r2SCAN+D3(BJ)+SOC predicts that a neutral nitrogen vacancy (site 3 of 8) in Ti₃Mo₄RuN₈ (space group Cm) (32-atom cell, from the pure elements) (remark: doubtful: it includes the strain energy of another functional's geometry) has a formation energy of 2.54 eV.
TM gives a neutral Si-on-Cu antisite in La2CuZnSi2 (space group P-6m2) (24-atom cell, from the pure elements) (remark: doubtful: it includes the strain energy of another functional's geometry) a formation energy of -1.37 eV.
r2SCAN predicts that a neutral nitrogen vacancy (site 1 of 3) in Ga₆N₅P (space group R3) (24-atom cell, from the pure elements) has a formation energy of 3.24 eV.
rVV10 predicts that a neutral Nb interstitial in NbW3S7Te (space group P3m1) (36-atom cell, from the pure elements) has a formation energy of 2.90 eV.
r2SCAN+D3(BJ) predicts that a neutral tellurium vacancy (site 1 of 2) in Pt₅S₂Se₆Te₂ (space group Cm) (30-atom cell, from the pure elements) has a formation energy of 1.88 eV.
vdW-DF-cx predicts that a neutral Hg-on-Ba antisite in HgBa2CuO4 (space group P4/mmm) (32-atom cell, from the pure elements) (remark: doubtful: it includes the strain energy of another functional's geometry) has a formation energy of 6.39 eV.
MACE-MPA-0 (machine-learned potential) predicts that a neutral In vacancy (10-fold site) in SrIr2In9 (space group P6/mmm) (36-atom cell, from the pure elements) has a formation energy of 0.78 eV.
PBEsol predicts that a neutral native arsenic interstitial in Ga₇P₃As₃Sb (space group Cm) (42-atom cell, from the pure elements) has a formation energy of 2.53 eV.
LDA gives a neutral In interstitial in InHBr (space group C2/m) (36-atom cell, from the pure elements) (remark: doubtful: it includes the strain energy of another functional's geometry) a formation energy of 1.01 eV.
r2SCAN+rVV10 gives a neutral oxygen vacancy (6-fold site) in Ca₂MnO₄ (dicalcium manganate) (space group Cmce) (28-atom cell, from the pure elements) (remark: not the ground state; doubtful: it includes the strain energy of another functional's geometry) a formation energy of 4.26 eV.
PBEsol gives a neutral Pt vacancy (site 3 of 4) in Y3Pt8Cu (space group Cm) (36-atom cell, from the pure elements) a formation energy of 2.27 eV.
MACE-MPA-0 (machine-learned potential) gives a neutral tantalum vacancy in ScHfTaO₆ (space group P4₂nm) (36-atom cell, from the pure elements) (remark: doubtful) a formation energy of 17.66 eV.
optB88-vdW predicts that a neutral native arsenic interstitial in InAlAsSb (space group R3m) (28-atom cell, from the pure elements) (remark: doubtful: it includes the strain energy of another functional's geometry) has a formation energy of 2.89 eV.
HSE06 gives a neutral Si vacancy (next to 3 Hf, 1 Si and 5 Ta) in Hf2Ta3Si4 (space group P21/c) (36-atom cell, from the pure elements) (remark: doubtful: it includes the strain energy of another functional's geometry) a formation energy of 2.63 eV.
PBEsol gives a neutral As vacancy (site 2 of 3) in In8As7Sb (space group I-42m) (32-atom cell, from the pure elements) a formation energy of 2.42 eV.
SG4 predicts that a neutral Al-on-P antisite (next to 4 Ga) in Ga3AlP3Sb (space group Amm2) (32-atom cell, from the pure elements) (remark: doubtful: it includes the strain energy of another functional's geometry) has a formation energy of 2.12 eV.
MS1 gives a neutral tin antisite on the selenium site (site 1 of 8) in Sn₂Pt₃S₂Se₈ (space group P3m1) (45-atom cell, from the pure elements) (remark: doubtful: it includes the strain energy of another functional's geometry) a formation energy of 1.43 eV.
r2SCAN gives a neutral oxygen vacancy in Ba₂WInO₆ (space group Fm-3m) (30-atom cell, from the pure elements) a formation energy of 4.57 eV.
PBEsol predicts that a neutral native phosphorus interstitial in InGa₅Al₂P₈ (space group Pm) (32-atom cell, from the pure elements) has a formation energy of 3.24 eV.
rMS-RPBEl predicts that a neutral N vacancy in Ca6Mg2N (space group Fm-3m) (36-atom cell, from the pure elements) (remark: doubtful: it includes the strain energy of another functional's geometry) has a formation energy of 2.32 eV.
PET-MAD-S 1.6 (machine-learned potential) predicts that a neutral gallium vacancy (site 3 of 3) in In₄Ga₃AlSe₈ (space group P-42m) (32-atom cell, from the pure elements) has a formation energy of 2.66 eV.
rVV10 gives a neutral tellurium antisite on the gallium site (site 2 of 3) in In₅Ga₃TeSe₇ (space group P3m1) (48-atom cell, from the pure elements) a formation energy of 2.09 eV.
HSE06 gives a neutral selenium vacancy in Rb₅RhSeO₂ (space group P4/mmm) (36-atom cell, from the pure elements) (remark: doubtful: it includes the strain energy of another functional's geometry) a formation energy of 4.21 eV.
r2SCAN predicts that a neutral native oxygen interstitial in NiCO₅ (space group P1) (35-atom cell, from the pure elements) (remark: doubtful: it includes the strain energy of another functional's geometry) has a formation energy of 1.50 eV.
LDA predicts that a neutral magnesium vacancy in MgAc₂O₄ (space group I4/mmm) (35-atom cell, from the pure elements) (remark: doubtful: it includes the strain energy of another functional's geometry) has a formation energy of 8.56 eV.
SevenNet-0 (machine-learned potential) gives a neutral lithium antisite on the niobium site in trigonal lithium niobate (40-atom cell, from the pure elements) a formation energy of 10.89 eV.
HSE06 predicts that a neutral molybdenum vacancy in VMoF₆ (space group R-3) (32-atom cell, from the pure elements) (remark: doubtful: two programs disagree under PBEsol) has a formation energy of 4.53 eV.
r2SCAN gives a neutral nitrogen antisite on the carbon site (site 1 of 2) in K₃ReC₄N₄O₂ (space group P-1) (28-atom cell, from the pure elements) a formation energy of 0.58 eV.
MS-B86bl predicts that a neutral titanium vacancy in TiPdZn₂ (space group F-43m) (32-atom cell, from the pure elements) (remark: doubtful: it includes the strain energy of another functional's geometry) has a formation energy of 1.02 eV.
SevenNet-0+D3(BJ) (machine-learned potential) predicts that a neutral fluorine vacancy (3-fold site) in KCd₂F₅ (space group Immm) (32-atom cell, from the pure elements) has a formation energy of 3.23 eV.
r2SCAN predicts that a neutral nickel antisite on the vanadium site in Zr₂VNi₃ (space group R-3m) (24-atom cell, from the pure elements) has a formation energy of -0.79 eV.
HSE06 gives a neutral antimony antisite on the gold site (site 2 of 2) in Au₃In₂Sb (space group C2/m) (36-atom cell, from the pure elements) (remark: doubtful: it includes the strain energy of another functional's geometry) a formation energy of 0.99 eV.